| crystal | symmetry | system | method | remark | result |
|---|---|---|---|---|---|
| AuAlSe2 | R3m | - | PBEsol+D3(BJ) | - | DOS within ~0.2 eV of EF 0.177 states/eV per atom; average vF 3.598 10⁵ m/s |
| Au2NiSn | R3m | - | LDA | - | DOS within ~0.2 eV of EF 0.548 states/eV per atom; average vF 6.066 10⁵ m/s |
| Cu4GeTe5 | #166 | - | r2SCAN | doubtful | DOS within ~0.2 eV of EF 0.538 states/eV per atom |
| Gd3SnC | #221 | on the lattice of Gd3SnO | HSE06 | - | DOS within ~0.2 eV of EF 0.242 states/eV per atom; electron spin polarization in an energy window around EF 36.64 %; maximum spin magnetic moment on a single atom 6.980 Bohr magnetons |
| SrCuSe2 | #63 | - | HSE06 | - | DOS within ~0.2 eV of EF 0.108 states/eV per atom |
| Lu2GeO2 | #139 | - | BLYP | - | DOS within ~0.2 eV of EF 0.355 states/eV per atom |
| CoPtPdSi3 | P4mm | at 5 GPa | AM05 | - | DOS within ~0.2 eV of EF 0.496 states/eV per atom |
| Ca4Se3 | #166 | - | PBEsol | - | DOS within ~0.2 eV of EF 0.224 states/eV per atom |
| Co2Pt2PdNi | #99 | - | BLYP | - | DOS within ~0.2 eV of EF 1.081 states/eV per atom; electron spin polarization in an energy window around EF -63.96 %; maximum spin magnetic moment on a single atom 1.851 Bohr magnetons |
| ordered PdS0.5Se0.5 | #115 | - | GAM | - | DOS within ~0.2 eV of EF 0.267 states/eV per atom; average vF 2.787 10⁵ m/s; G_Hill 15.45 GPa; E_VRH 43.10 GPa; C11 102.9 GPa; C12 25.17 GPa |
| VRuCoPd | Pmmm | - | AM05 | - | DOS within ~0.2 eV of EF 0.873 states/eV per atom; average vF 3.215 10⁵ m/s |
| ordered BaMg0.75Zn0.25 | #123 | -1.2% biaxial strain in the (001) plane | PBEsol | - | DOS within ~0.2 eV of EF 0.833 states/eV per atom; E_strained − E_unstrained 0.862 meV per atom; mean in-plane stress (negative in compression) -0.331 GPa |
| LaPtAlO6 | P312 | -3% biaxial strain in the (10-10) plane | r2SCAN | - | DOS within ~0.2 eV of EF 0.858 states/eV per atom; E_strained − E_unstrained 16.05 meV per atom; mean in-plane stress (negative in compression) -6.478 GPa |
| Ca6Al2O | #225 | - | PBEsol | - | DOS within ~0.2 eV of EF 1.084 states/eV per atom; C11 34.21 GPa; C12 40.47 GPa; C44 34.56 GPa |
| Co6CuAg | #25 | - | MS-B86bl | - | DOS within ~0.2 eV of EF 0.724 states/eV per atom; electron spin polarization in an energy window around EF -59.78 %; maximum spin magnetic moment on a single atom 1.933 Bohr magnetons |
| FeCo2Al4 | I4/mmm | - | WC | - | DOS within ~0.2 eV of EF 0.475 states/eV per atom; maximum spin magnetic moment on a single atom 0.000 Bohr magnetons |
| TaRhCu4 | #216 | - | SCAN+rVV10 | - | DOS within ~0.2 eV of EF 0.279 states/eV per atom |
| Au2SnSb | #123 | -0.8% uniaxial strain along [110] | revTPSS | - | DOS within ~0.2 eV of EF 0.435 states/eV per atom; average vF 11.60 10⁵ m/s; E_strained − E_unstrained 0.936 meV per atom; longitudinal stress in uniaxial tension (+) or compression (−) -1.507 GPa |
| FeSe (iron selenide) | #194 | - | PBEsol | - | DOS within ~0.2 eV of EF 1.065 states/eV per atom; average vF 2.733 10⁵ m/s; electron spin polarization in an energy window around EF -37.40 %; maximum spin magnetic moment on a single atom 1.814 Bohr magnetons |
| NiAuCu3In | P-6m2 | - | LAK | - | DOS within ~0.2 eV of EF 0.365 states/eV per atom |
| FeZn | #123 | - | r2SCAN | - | DOS within ~0.2 eV of EF 0.409 states/eV per atom; average vF 5.811 10⁵ m/s; electron spin polarization in an energy window around EF -37.20 %; maximum spin magnetic moment on a single atom 2.722 Bohr magnetons |
| UNi4Al | #216 | +3% biaxial strain in the (001) plane | HSE06 | - | DOS within ~0.2 eV of EF 0.634 states/eV per atom; E_strained − E_unstrained 14.95 meV per atom; mean in-plane stress (negative in compression) 5.829 GPa |
| Ta5Mn4Ir | #123 | +1.2% uniaxial strain along [110] | r2SCAN | doubtful: the average over energy may be far from the value at the Fermi level itself, and can even change the other way | DOS within ~0.2 eV of EF 0.579 states/eV per atom |
| Ti4CrC2N3 | #107 | - | HSE06 | not the ground state | DOS within ~0.2 eV of EF 0.235 states/eV per atom; electron spin polarization in an energy window around EF 7.68 %; maximum spin magnetic moment on a single atom 2.409 Bohr magnetons |